[PBE+D3(BJ)] MoSSe in P-3m1, 2D sheet, 1L nanosheet (remark: doubtful): ionization energy = 5.24 eV
[PBEsol] CuPt-ordered Ga2AsSb in R3m, (11-20) surface, 4.2 Å film: ionization energy = 5.03 eV
[LDA] ordered Mg0.5Zn0.5Se(11-20) slab in P3m1, slab thickness = 4.1 Å: CBM depth below vacuum = 3.63 eV
[optB88-vdW] hexagonal WSi2 in P6222, neutral W vacancy, 27-atom cell, W-rich (remark: doubtful: it includes the strain energy of another functional's geometry): E_f = 1.44 eV